monoclinic AgCs2BAs2 in C2/m was studied in r2SCAN meta-GGA, where its calculated energy gap equals 1.10 eV. WC in P63/mmc was studied in r2SCAN meta-GGA, where its calculated energy gap equals 0.00 eV. In experiments on WC (P-6m2), the band gap is 0 eV (a metal, no gap). Within r2SCAN+rVV10, tetragonal Bi4PdLaNa2 in P4/nmm is found to have a calculated energy gap of 0.00 eV. rock-salt NbC in Fm-3m was studied in DFT (PBEsol), where its calculated energy gap equals 0.00 eV. Measurements on it find a band gap of 0 eV (NaCl type, a metal, no gap). Within r2SCAN meta-GGA, hexagonal YLa in P-6m2 is found to have a calculated energy gap of 0.00 eV. When YLa (phase not stated) is measured, the band gap is 0 eV (a metal, no gap). tetragonal PtS was studied in HSE06 hybrid DFT, where its calculated energy gap equals 1.66 eV. In the lab, it shows an optical gap of 0.8 eV (298 K). Within r2SCAN meta-GGA, triclinic Zn3NaBO5 in P1 is found to have a calculated energy gap of 2.63 eV. tetragonal TiSr2BaO5 in P4/mmm was studied in HSE06 hybrid DFT, where its calculated energy gap equals 2.88 eV. LaOBr2 in C2/m was studied in HSE06 hybrid DFT, where its calculated energy gap equals 3.15 eV. monoclinic ZnBaB2O5 in C2 was studied in DD-r2SCANH with spin-orbit coupling, where its calculated energy gap equals 7.38 eV. Within DFT (PBEsol), tetragonal Ni4HfP2 in P42/mnm is found to have a calculated energy gap of 0.00 eV. Li3AgCr2O8 in P-4 was studied in an optimally tuned hybrid with spin-orbit coupling, where its calculated energy gap equals 4.77 eV. tetragonal ZnAu2Ti in P4/mmm (non-spin-polarized) was studied in r2SCAN meta-GGA, where its calculated energy gap equals 0.00 eV. Within HSE06 hybrid DFT, hexagonal TaCsO2F2 in P-62m is found to have a calculated energy gap of 4.81 eV. Within HSE06 hybrid DFT, Ca(SCN)2 in P21/c is found to have a calculated energy gap of 4.57 eV. hexagonal In2CoTi3Hf3 in P-62m was studied in r2SCAN meta-GGA, where its calculated energy gap equals 0.00 eV.